Computed values

formula, symmetry, system, theory, m_e* [mₑ]
Br6 Cd1 Pb2, R-3m, -, rVV10, 0.38
Mg1 Na4 Se8 Si2 Zn1, Amm2, at 2 GPa, GGA-PBEsol, 0.21